Simulation summary

* AlSb (space group F$\bar{4}$3m), Ge substituting for Al at the Sb core of a 30° Shockley partial, Burgers vector 1/6⟨112⟩, line along ⟨110⟩, glide plane (111), core structure: glide set, with its core atoms paired along the line, one defect per 17.5 Å of line: r2SCAN meta-GGA (remark: this method missed its lab check in Si; the core shifts or is rebuilt, so it depends on the defects' spacing) defect–dislocation binding energy for q = 0, positive for attraction 0.19 eV
* HfN (space group Fm$\bar{3}$m), calcium diffusing by the vacancy mechanism, on Hf's site, paired with a vacancy of Hf: PBEsol on r2SCAN geometries (remark: not checked against measurements) E$_b$(solute–vacancy), with E$_b$ > 0 for attraction 0.03 eV
* amorphous phase of In-Ga-Zn-O with 10:1:1 cation stoichiometry, O atom (bonded to 3 In; 3.08 Å from the defect) at interstitial H (charge +1; as a hydroxyl; nearest metals In at 2.5 Å, In at 2.6 Å, In at 2.6 Å, In at 2.7 Å and In at 3.2 Å): r2SCAN meta-GGA (remark: such values missed their lab check; a learned potential made the glass) NQCC C_Q for ¹⁷O 4.61 MHz, EFG tensor asymmetry 0.09
* conversion of adsorbed NH$_3$ to adsorbed NH$_2$ plus adsorbed hydrogen on Ir(111) covered beforehand by 1.9 hfac per nm², 1.61 nm² cell, hfac: hexafluoroacetylacetonate: harmonic transition-state theory on rev-vdW-DF2 (remark: this method missed its lab check on clean surfaces' barriers; any barrier to entering the layer is left out) log10 of the reactive sticking coefficient at 300 °C, neglecting site blocking by the layer -3.1
* amorphous In-Zn oxide (In:Zn = 5:1), In atom (bonded to 5 O; 3.70 Å from the defect) at an O vacancy (charge +2; the missing O was bonded to 3 In; nearest metals In at 1.9 Å, In at 2.0 Å, In at 2.2 Å, In at 3.7 Å and In at 3.9 Å): r2SCAN meta-GGA (remark: not checked against measurements; a learned potential made the glass; without the cell's charged background, about 0.2 eV higher per unit of positive charge; with the core hole its sign may differ) In 1s XPS binding energy shift (initial-state approximation) referenced to the mean of all In sites in the defect-free film 0.33 eV, In 1s binding energy shift in the initial-state approximation, relative to the same atom without the defect 0.15 eV
* β-Si$_3$N$_4$(0001) surface terminated with 6.0 NH$_2$ and 6.0 NH per nm², band of the bend of NH bonded to two B and Si (the higher in wavenumber of 2 such; one mode per cell) at the reacting site after the step N-H* + B2H6 → N-B2H5* + H2, 1.5 nm² cell: rev-vdW-DF2 (remark: such values missed their lab check in r2SCAN+rVV10; the product may have lower forms) wave number (harmonic) 1332 1/cm
* zinc blende GaAs (space group F$\bar{4}$3m), antimony substituting for gallium, in its lowest form at each charge: r2SCAN meta-GGA V$_{rel}$ (q = 0) 21.8 Å^3, dE_f/dε for biaxial strain in the (001) plane, tension positive, q = 0 -113 meV/%, strain derivative of the defect formation energy under uniaxial tension along [110], charge state 0 -56 meV/%
* Mo$_3$Si (space group Pm$\bar{3}$n), copper substituting for silicon, rich limits set by the pure elements or spontaneous vacancies, ignoring other compounds: PBEsol on r2SCAN geometries (remark: not checked against measurements) heat of solution of bulk copper at the Mo-rich limit 0.12 eV, heat of solution of bulk copper at the Si-rich limit 1.60 eV